With SevenNet-0 (machine-learned potential), we obtain for Sr3CaN2Br2 (R-3m) an elastic constant C$_{44}$ of 29.92 GPa, a Voigt-Reuss-Hill Poisson ratio ν$_{VRH}$ of 0.254, a longitudinal acoustic velocity (polycrystalline average) of 4.442 km s⁻¹, a transverse acoustic velocity v$_{T}$ in polycrystalline form of 2.551 km s⁻¹ and an elastic-constant Debye temperature T$_{D}$ of 292.5 K.